First-principles data

ωB97M-V//r²SCAN+rVV10 gives the reaction Al* + F* + CH3COOH(g) → Al(CH3COO)* + HF(g) at the added Al atom (originally bonded to 5 F) on α-AlF3(01-12) carrying one AlF3 adspecies (A = 1.92 nm² per surface cell) (remark: not checked against measurements; a state may be metastable) a reaction energy of the ligand's uptake of -0.52 eV.